How well do first-principles methods describe PaC2 (I4/mmm)?

Lattice constant a
- experiment: 3.61 Å (tetragonal)
- calculated, r2SCAN meta-GGA: 3.623 Å

Lattice constant c
- experiment: 6.11 Å (tetragonal)
- calculated, r2SCAN meta-GGA: 6.095 Å